First-principles data

vdW-DF predicts that MoCu3RuNi3 [Cm] has a DOS within ~0.4 eV of EF of 0.991 states/eV per atom.
vdW-DF3-opt1 gives Ti2VAu [P42/mmc] a formation energy from the elements of -0.3 eV per atom.
HSE06@PBE gives rutile MgF2 a calculated min. direct gap of 9.457 eV. In experiments on it, the band gap is 12.0 eV.
PET-OMat-S (machine-learned potential) gives Fe3Pd4Si [I4/mmm] (remark: not the ground state) a Voigt–Reuss–Hill shear modulus of 49.37 GPa, a polycrystalline Young's modulus (Hill) of 132.5 GPa, a maximum phonon frequency at Γ (simulation cell) of 265.0 cm-1, a Poisson's ratio (Voigt–Reuss–Hill average) of 0.342, an isotropic aggregate VP of 4.691 km/s and a polycrystalline transverse sound velocity of 2.299 km/s.
r2SCAN gives BaCaAl2O5 [Cm] a median optical excitation energy of 10.54 eV.
PBEsol gives CrFe3 [P-6m2] a DOS within ~0.2 eV of EF of 1.314 states/eV per atom and a mean Fermi velocity ⟨vF⟩ of 2.726 10⁵ m/s.
LAK gives Ag2HgGeSe4 [Pmn21] a calculated min. direct gap of 0.268 eV.
PET-OMAD-S (machine-learned potential) gives MgCdHg2Se4 [Pmm2] a mean atomic volume of 28 Å3/atom.
MACE-MPA-0 (machine-learned potential) predicts that TiPd2 [I4/mmm] (+1.5% uniaxial strain along [100]) has a mean atomic volume of 16 Å3/atom.
MACE-MPA-0 (machine-learned potential) predicts that ZrW2MoC4 [C2/m] has a mean atomic volume of 11 Å3/atom.
DD-r2SCANH predicts that BaSeP2O8 [C2/m] (-4.5% biaxial strain in the (001) plane) has a calculated E_gap of 5.0 eV.
HSEsol gives Pd2AuSn [P4/mmm] (remark: doubtful: it relaxed to a cell whose proportions differ from the given one's by over 8%) a lowest Γ-point phonon frequency excluding acoustic modes (imaginary reported as negative) of 55.95 cm-1.